First-principles data

r2SCAN meta-GGA run on VCoGe (space group I4mm) finished: lowest optical-branch frequency at the BZ center (negative for an imaginary mode) = 176.6 cm^-1
DFT (PBEsol) run on SrGe5Te6 (space group C2/m), in the SrSn5Te6 lattice finished: hole effective mass (harmonic mean over directions) = 0.264 mₑ
HISS run on Ti4InC2O (space group P-6m2) finished: computed band gap = 0.00 eV
DFT (PBEsol) run on V2CrIr2CuGa2 (space group P-4m2) finished: electronic DOS in a window of about ±0.2 eV centered on the Fermi energy = 0.548 states/eV per atom
MACE-MPA-0 (machine-learned potential) run on SrY2S3 (space group P-3m1), 33% unlike-species pairs, P3m1 ordering finished: shear modulus (VRH average) = 43.64 GPa, Young's modulus (Voigt–Reuss–Hill average) = 109.3 GPa, elastic stiffness coefficient c11 = 129.7 GPa, elastic stiffness coefficient c12 = 38.54 GPa, elastic stiffness coefficient c13 = 53.65 GPa, elastic stiffness coefficient c33 = 109.0 GPa
r2SCAN meta-GGA run on Sr2AlNbO6 (space group Fm-3m), +2.25% biaxial strain in the (111) plane, other dimensions held finished: computed band gap = 3.32 eV
HSE06 hybrid DFT run on BaBiSe2F (space group P4/nmm) finished: E_form = -1.86 eV per atom
r2SCAN meta-GGA run on Mn3CoFe6Ni6 (space group I4mm), uniaxial strain ε = -1.5% along [001] finished: magnetic moment per atom = 2.10 μB/atom
DFT (PBEsol) run on Y2FeO4 (space group I4/mmm), under 2 GPa (remark: doubtful) finished: atomic volume = 11.4 Å3/atom
r²SCAN+rVV10 run on SnSi4C (space group P3m1), ε_biax = -1% in the (0001) plane finished: electronic DOS in a window of about ±0.4 eV centered on the Fermi energy = 0.207 states/eV per atom, E_strained − E_unstrained = 1.563 meV per atom, avg. in-plane stress (+ = tension) = -1.456 GPa
DD-RSH-CAM run on C22H15F2O6P (space group P1) finished: computed min. direct gap = 6.404 eV
HSEsol+SOC run on HfCr3Al2C2 (space group P3m1) finished: atomic volume = 11.8 Å3/atom
DD-PBE0 run on CsGeSbBr6 (space group P312) finished: computed band gap = 4.20 eV
r2SCAN meta-GGA run on Al5Te6 (space group C2/m) (remark: without LO-TO splitting) finished: maximum zone-center phonon frequency (no LO-TO splitting) = 297 cm^-1
r2SCAN meta-GGA run on RuNiAg2Al6 (space group Amm2) finished: lattice constant a = 4.492 angstrom, unit cell dimension b = 4.479 angstrom, c = 14.45 angstrom, ρ_calc = 6.137 g/cm³, mean distance to the closest neighbouring atom = 2.573 angstrom
PET-OMAD-S+D3(BJ) (machine-learned potential) run on BeHg2Te3 (space group Cmc21) finished: bulk modulus = 51 GPa
HSE06 hybrid DFT run on Cd2Hg3S2Se3 (space group Cm), -3.6% (100) biaxial strain, out-of-plane dimension fixed finished: computed band gap = 0.73 eV
WC run on ScZn2SbO6 (space group R3) finished: effective mass of electrons = 0.32 mₑ
r2SCAN meta-GGA run on BaV2SnO6 (space group P4/mmm) finished: reflectance at 589 nm = 18.62 %, RI at 589 nm = 2.445, optical constant k at λ = 589 nm = 0.386, RI at 193 nm = 2.079, optical constant k at λ = 193 nm = 1.662
DFT (PBEsol) run on CaCu2O3 (space group Pmmn), +1% biaxial strain in the (001) plane finished: electronic DOS in a window of about ±0.4 eV centered on the Fermi energy = 0.287 states/eV per atom, E_strained − E_unstrained = 1.414 meV per atom, avg. in-plane stress (+ = tension) = 1.801 GPa
DFT (PBEsol) run on Rb3SbSeTe3 (space group R3m) finished: lowest optical-branch frequency at the BZ center (negative for an imaginary mode) = 27.63 cm^-1
r2SCAN meta-GGA run on Zn2InSb2 (space group I4/mmm), ε_biax = -2.4% in the (110) plane finished: perpendicular strain ε⊥ along the (110) normal = 3.441 %
HSE06 hybrid DFT run on stannite Ag2ZnSiSe4 (space group I-42m), ε_biax = -1% in the (001) plane finished: atomic volume = 24.2 Å3/atom
rev-vdW-DF2 run on Y2TaNbPb2 (space group P-4m2) finished: electronic DOS in a window of about ±0.2 eV centered on the Fermi energy = 0.981 states/eV per atom